Computed values

| compound | symmetry | theory | remark | relative energy E_rel (reference: Pm-3 ordering) [meV per atom] |
|---|---|---|---|---|
| V6NiP | P3 | r²SCAN+rVV10 | doubtful: it includes the strain energy of another functional's geometry | -17.19 |